{"compound": "GaMnLa3S7", "space_group": "P63", "method": "r²SCAN and HSE06", "optical dielectric constant": 6.26, "ε_ion": 12.4, "refraction index": 2.50, "birefringence Δn": 0.019, "optical reflectivity at photon energies below E_g": 0.184, "electronic polarizability α_e [Å³ per formula unit]": 42.1}
{"compound": "Ni7Ba2F18", "space_group": "P-1", "method": "r²SCAN+U and HSE06", "optical dielectric constant": 2.44, "ε_ion": 4.46, "refraction index": 1.56, "birefringence Δn": 0.020, "optical reflectivity at photon energies below E_g": 0.048, "electronic polarizability α_e [Å³ per formula unit]": 25.8}
{"compound": "SiSe2", "space_group": "I4/mcm", "method": "HSE06", "optical dielectric constant": 4.46, "refraction index": 2.11, "birefringence Δn": 0.473, "optical reflectivity at photon energies below E_g": 0.128, "electronic polarizability α_e [Å³ per formula unit]": 11.6}
{"compound": "AlMnSiO5", "space_group": "Pnnm", "method": "r²SCAN+U and HSE06", "optical dielectric constant": 3.08, "ε_ion": 4.04, "refraction index": 1.76, "birefringence Δn": 0.143, "optical reflectivity at photon energies below E_g": 0.075, "electronic polarizability α_e [Å³ per formula unit]": 9.00}
{"compound": "La2BaGe2S8", "space_group": "Cc", "method": "HSE06", "optical dielectric constant": 5.00, "refraction index": 2.24, "birefringence Δn": 0.060, "optical reflectivity at photon energies below E_g": 0.146, "electronic polarizability α_e [Å³ per formula unit]": 45.7}
{"compound": "AgLaCa2S4", "space_group": "P2/m", "method": "r2SCAN", "remark": "has imaginary modes", "optical dielectric constant": 5.54, "refraction index": 2.35, "birefringence Δn": 0.053, "optical reflectivity at photon energies below E_g": 0.163, "electronic polarizability α_e [Å³ per formula unit]": 27.1, "ω_LO,max [cm-1]": 340}
{"compound": "YPSe2S2", "space_group": "P-1", "method": "HSE06", "optical dielectric constant": 5.19, "refraction index": 2.28, "birefringence Δn": 0.314, "optical reflectivity at photon energies below E_g": 0.152, "electronic polarizability α_e [Å³ per formula unit]": 21.3}
{"compound": "SnSCNF", "space_group": "Pnma", "method": "r²SCAN and r²SCAN+rVV10", "optical dielectric constant": 4.02, "refraction index": 2.00, "birefringence Δn": 0.204, "optical reflectivity at photon energies below E_g": 0.112, "electronic polarizability α_e [Å³ per formula unit]": 11.6, "ω_LO,max [cm-1]": 2176}